Computed values

HfZrCl<sub>4</sub>Br<sub>4</sub> in P2, monoclinic by r2SCAN (remark: doubtful) -> hole effective mass (harmonic mean over directions) 2.630 m_e
CsLiPbSe<sub>2</sub> in C2/m, monoclinic by PBEsol -> hole effective mass (harmonic mean over directions) 1.596 m_e
anti-K2NiF4-type Ca<sub>4</sub>Bi<sub>2</sub>O by PBEsol -> hole effective mass (harmonic mean over directions) 0.177 m_e
NaTaOCl<sub>4</sub> in C2/m, monoclinic by optB88-vdW (remark: doubtful) -> hole effective mass (harmonic mean over directions) 1.937 m_e
InGa<sub>3</sub>Al<sub>4</sub>N<sub>6</sub>P<sub>2</sub> in Cm, monoclinic by r2SCAN -> hole effective mass (harmonic mean over directions) 0.794 m_e, ΔH<sub>mix</sub> relative to Ga<sub>2</sub>Al<sub>2</sub>N<sub>3</sub>P (Cmm2) and In<sub>2</sub>Al<sub>2</sub>N<sub>3</sub>P (Cmm2) 16.67 meV/atom
Be<sub>2</sub>Ge<sub>2</sub>PAs<sub>3</sub> in C2, monoclinic by LDA -> hole effective mass (harmonic mean over directions) 0.190 m_e
Pb4SnS2Se3 in Cm by r2SCAN (remark: doubtful) -> hole effective mass (harmonic mean over directions) 0.118 m_e
CuBSSe in I212121 by r2SCAN -> hole effective mass (harmonic mean over directions) 0.645 m_e, G<sub>H</sub> 59.59 GPa, VRH-averaged elastic modulus E 151.1 GPa, ν (Hill average) 0.268, v<sub>L</sub> (polycrystal) 6.137 km/s, aggregate shear-wave velocity V<sub>S</sub> 3.454 km/s
SnSe (tin selenide) in P2<sub>1</sub>/m, monoclinic, 2D sheet, 2-layer-thick film by r²SCAN+rVV10 (remark: doubtful: the cells may differ in a second way, such as a distortion that only some of them made, so their differences needn't come from the stated change) -> hole effective mass (harmonic mean over directions) 0.230 m_e
K<sub>2</sub>In<sub>2</sub>AsP in P-1, triclinic by LDA -> hole effective mass (harmonic mean over directions) 0.785 m_e
SnZn<sub>3</sub>S<sub>4</sub> in P-43m, cubic by N12 -> hole effective mass (harmonic mean over directions) 0.876 m_e
K2Pb2AsSb in P3m1 by r2SCAN -> hole effective mass (harmonic mean over directions) 0.402 m_e
K<sub>2</sub>Sr<sub>2</sub>STe<sub>2</sub> in Immm, orthorhombic by PBEsol -> hole effective mass (harmonic mean over directions) 0.442 m_e, G<sub>H</sub> 9.98 GPa, VRH-averaged elastic modulus E 26.19 GPa, maximum phonon frequency at Γ (simulation cell) 267.8 cm^-1, ν (Hill average) 0.312, v<sub>L</sub> (polycrystal) 3.169 km/s
GaTaO4 in I41md by HLE16 -> hole effective mass (harmonic mean over directions) 2.443 m_e
CdPSe<sub>2</sub>S in C2/m, monoclinic, 2D sheet, 1L by TM -> hole effective mass (harmonic mean over directions) 0.575 m_e
ScBi<sub>3</sub>Se<sub>4</sub>TeS in Cm, monoclinic by r²SCAN+rVV10 -> hole effective mass (harmonic mean over directions) 0.466 m_e, ΔH<sub>mix</sub> relative to Bi<sub>4</sub>Se<sub>4</sub>TeS (C2/m) and Sc<sub>4</sub>Se<sub>4</sub>TeS (C2/m) 3.010 meV/atom